{"compound": "Zr3Se", "system": "(110) thin film, around 8 angstroms thick, outermost zirconium swapped out for tin", "method": "PBEsol", "WF [eV]": 4.3}
{"compound": "Co3CrTa2", "space_group": "R-3m, No. 166", "system": "Mn-for-Co substitution, 1 in every 12 substituted", "method": "HSE06", "average DOS within approximately ±0.4 eV of the Fermi level [states/eV per atom]": 0.575}
{"compound": "ZrCo2Si2", "space_group": "I4/mmm, No. 139", "system": "Ir-for-Co substitution, 10% Ir-doped", "method": "r²SCAN+rVV10", "average DOS within approximately ±0.4 eV of the Fermi level [states/eV per atom]": 0.470}
{"compound": "InSiTe3", "system": "neutral In-on-Si antisite in a sheet, 30-atom cell", "method": "LDA (VWN)", "theoretical max. energy gap near EF [eV]": 0.811, "theoretical energy separation between the highest filled and lowest empty states [eV]": 0.000}
{"compound": "Zn2Pb3S2Te3(010)", "space_group": "Cm, No. 8", "system": "4.1 Å thick", "method": "r2SCAN", "surface energy γ [J m⁻²]": 0.2}
{"compound": "fluorite-type RaF2", "method": "HISS", "theoretical bandgap energy [eV]": 8.9}
{"compound": "Pt2Pd2Sn", "space_group": "C2/m", "system": "(110) surface, 10.2 Å film", "method": "PBEsol", "surface energy γ [J m⁻²]": 1.9}
{"compound": "CuCs2BrCl6", "space_group": "I4/mmm, No. 139", "system": "Se-for-Br substitution, 1 in every 4 substituted", "method": "PBEsol", "ΔE_sub [eV]": -0.6}
{"compound": "Sn3Pb5SeTe7", "space_group": "R3m, No. 160", "method": "r2SCAN", "formation energy per atom [eV/atom]": -0.4}
{"compound": "LaRh2P2", "space_group": "P4/nmm", "system": "(100) surface, 10.4 Å film", "method": "r²SCAN+SOC", "surface energy γ [J m⁻²]": 1.1}
{"compound": "Ni8PtCa3", "space_group": "R-3m, No. 166", "method": "r²SCAN+rVV10", "average DOS within approximately ±0.4 eV of the Fermi level [states/eV per atom]": 0.820, "electron spin polarization in an energy window around EF [%]": -49.89, "highest spin magnetic moment among all atomic sites [Bohr magnetons]": 0.521}
{"compound": "Mo2V5", "system": "(100) thin film, ~9 Å thick ({332} of the parent cubic lattice)", "method": "HSE06", "WF [eV]": 3.8}
{"compound": "Al4Pt4Ba(101)", "space_group": "I4/m, No. 87", "system": "8.2 Å thick", "method": "PBEsol", "remark": "doubtful", "average DOS within approximately ±0.2 eV of the Fermi level [states/eV per atom]": 0.412}
{"compound": "NbTaLi2O6", "space_group": "Pmm2, No. 25", "method": "HSE06", "theoretical max. energy gap near EF [eV]": 3.428, "theoretical energy separation between the highest filled and lowest empty states [eV]": 3.428}
{"compound": "Hf12Te3S", "space_group": "P1", "method": "HSE06", "formation energy per atom [eV/atom]": -0.5}
{"compound": "Y6As2SbBi3", "space_group": "P-1, No. 2", "system": "neutral Sb-on-As antisite defect, 36-atom supercell, referenced to the pure elements", "method": "MS0", "remark": "doubtful: it includes the strain energy of another functional's geometry", "formation enthalpy [eV]": 0.8}